BaPt₂Cd₂ (I4/mmm, #139) by r2SCAN+rVV10 => total magnetic moment per atom 0.00 Bohr magnetons per atom
Pb₃Te₂I₂ (R3̄m, #166) by r2SCAN+rVV10 (remark: without LO-TO splitting) => ω_max(Γ) 124 1/cm
Ba4NiPtAu2 (Pmm2) by DFT-r2SCAN => logarithmic average phonon frequency ω_log in r2SCAN 6.9 meV, electron–phonon coupling constant times mean square phonon energy 23 meV²
Sr₂ScSbO₆ (Fm3̄m, #225) by r2SCAN+rVV10 => density ρ 5.59 g/cc, energy above the convex hull of competing phases 15 meV/atom, E_coh 5.82 eV/atom; vs experimental value: Sr2ScSbO6 (tetragonal): density 5.49 g/cm³
LiIrSe₂ (P3̄m1, #164) by DFT-HSE06 => calculated energy band gap 1.68 eV
LaVGe₃ (P6₃/mmc, #194) by r2SCAN+rVV10 => current spin polarization P (majority minus minority) 0.0 %, root mean square Fermi velocity 1.92 10⁵ m/s, minimum plasma frequency over all directions 0.64 eV, ρ_0λ 202.2 10⁻¹⁶ Ω m², ρ_0λ along the optimal transport axis 176.6 10⁻¹⁶ Ω m², highest ρλ among the transport axes 284.5 10⁻¹⁶ Ω m²
LiCaPb (P-6m2) by DFT-r2SCAN => phonon-limited resistivity at 300 K along the most conductive direction (r2SCAN) 51.88 μΩ cm, maximum-to-minimum directional resistivity ratio from the r²SCAN functional 1.05, r2SCAN electron-phonon resistivity at 77 K in the Ziman approximation 10.30 μΩ cm, temperature coefficient of resistivity (TCR) due to electron-phonon scattering at 300 K, calculated with r2SCAN 0.356 % per K, Drude transport lifetime τ_tr at T = 300 K 13.3 fs, unscreened plasma frequency ω_p from the r²SCAN functional 2.61 eV
Ta₂NbSe₂ (I4/mmm, #139) by vdW-DF3-opt2 => total magnetic moment per atom 0.00 Bohr magnetons per atom
C49 hafnium disilicide (Cmcm, #63) by r2SCAN+rVV10 => density ρ 8.08 g/cc, energy above the convex hull of competing phases -2 meV/atom, E_coh 6.03 eV/atom, Fermi-level density of states 0.20 per eV per atom; vs experimental value: density 8.02 g/cm³
Ga5As2PS3 (Pmm2) by DFT-r2SCAN => ΔE_f -0.61 eV/atom
Li₂Hg₂In (P4/mbm, #127) by DFT-r2SCAN => ΔE_f -0.32 eV/atom
HgZnSiTe₄ (I4̄, #82) by r2SCAN+rVV10 => total (electronic + ionic) dielectric constant 13.9